Computed values

r2SCAN+rVV10 gives NdNOF4 in P21/m an energy of formation of -2.78 eV per atom.

r2SCAN gives ordered LiTa0.5Nb0.5O2 in P-6m2 an energy of formation of -2.60 eV per atom.

r2SCAN+U predicts that K2BiNi3O8 in P21/c has an energy of formation of -1.21 eV per atom.

r2SCAN gives LiMn3Te4 in Pm-3m an energy of formation of -0.59 eV per atom.